1. 4H-SiC (space group P63mc, no. 186), substitutional Sn on the C site, 4H polytype, hexagonal (h) C site, neutral, averaged over directions: PBEsol (partly with r²SCAN force constants) + T-matrix and Boltzmann transport (remark: the same calculation in r2SCAN missed its lab check; from a small supercell, whose images affect the defect strongly) 300 K lattice thermal conductivity at a defect density of 1E17 cm-3 419 W/m·K, κph (T = 300 K, n_def = 1 × 10¹⁸ cm⁻³) 383 W/m·K, kL (300 K, defect conc. 1e19 cm⁻³) 288 W/m·K, lattice thermal conductivity at 300 K for a defect concentration of 1 × 10²⁰ cm⁻³ 137 W/m·K